Computed values

monoclinic Mo2AsP3 (Cm); DFT-r2SCAN; occupation n_4d per Mo atom: 5.5; barycentre of the filled part of the Mo 4d band referenced to the Fermi energy: -3.08 eV; occupation n_4s per As atom: 1.6; barycentre of the filled part of the As 4s band referenced to the Fermi energy: -11.51 eV; occupation n_4p per As atom: 3.3; barycentre of the filled part of the As 4p band referenced to the Fermi energy: -4.07 eV
Sc4RhPdCu2 (R-3m); DFT-r2SCAN; occupation n_3d per Sc atom: 1.9; barycentre of the filled part of the Sc 3d band referenced to the Fermi energy: -2.20 eV; occupation n_4d per Rh atom: 8.4; barycentre of the filled part of the Rh 4d band referenced to the Fermi energy: -2.82 eV; occupation n_4d per Pd atom: 9.3; barycentre of the filled part of the Pd 4d band referenced to the Fermi energy: -3.74 eV
NaScIn2Br6 (R3); r2SCAN+rVV10; occupation n_3d per Sc atom: 1.5; occupation n_5s per In atom: 2.0; normalized first moment of the occupied In 5s projected density of states about the VBM: -2.13 eV; occupation n_5p per In atom: 0.8; occupation n_4p per Br atom: 5.4; normalized first moment of the occupied Br 4p projected density of states about the VBM: -2.22 eV
triclinic C4H14N2O10S2V (P-1); r2SCAN+U+rVV10; occupation n_2p per C atom: 2.8; normalized first moment of the occupied C 2p projected density of states about the VBM: -5.97 eV; occupation n_2p per O atom: 4.9; normalized first moment of the occupied O 2p projected density of states about the VBM: -4.14 eV; occupation n_3p per S atom: 1.2; normalized first moment of the occupied S 3p projected density of states about the VBM: -7.27 eV